| Crystal | Symmetry | System | Method | Remark | Result |
|---|---|---|---|---|---|
| 4H-SiC | P63mc | B on C's site, 4H polytype, charge +1, spin 1, on the quasi-cubic site of C, about Cs symmetry | PBEsol on HSE06 geometries | the ground state is unsure | net spin on all the B atoms 0.41 electrons; net spin on all the C atoms 1.24 electrons; net spin on all the Si atoms 0.35 electrons |
| beta-silicon nitride | - | C_Si-B_Si pair, charge +1, spin 1, about Cs symmetry | r²SCAN on HSE06 geometries | - | net spin on all the B atoms -0.03 electrons; net spin on all the C atoms 0.00 electrons; net spin on all the N atoms 2.00 electrons; net spin on all the Si atoms 0.02 electrons |
| BN | F-43m | vacancy of B, charge -1, spin 1, about Cs symmetry | HSE06 | - | net spin on all the B atoms -0.03 electrons; net spin on all the N atoms 2.04 electrons |
| alpha-quartz silica | - | F_O-B_Si pair, charge -1, spin 1/2, about C1 symmetry | HSE06 | this charge is never the stable one | net spin on all the B atoms 0.01 electrons; net spin on all the F atoms 0.11 electrons; net spin on all the O atoms 0.24 electrons; net spin on all the Si atoms 0.65 electrons |
| silicon-I | - | N_Si-B_Si pair, charge -1, spin 1/2, about C3v symmetry | DD-PBE0 on HSE06 geometries | sensitive to the k-mesh | net spin on all the B atoms 0.35 electrons; net spin on all the N atoms 0.03 electrons; net spin on all the Si atoms 0.62 electrons |